Simulation summary

1. monoclinic Ag2O3S(001) [P21/c], 14.1 Å film: HSE12 ionization energy 6.93 eV
2. monoclinic Be2MgS3(010) [Cc], 10.9 Å film: HSE06 calculated smallest direct gap 4.406 eV
3. Cs4O4Pt, slab cut parallel to the (010) plane, about 13 Å thick (on the ordered crystal's own axes): BEEF-vdW work function 3.65 eV
4. hexagonal La2NiPdPt8 [P-6m2]: PBEsol formation energy -0.69 eV per atom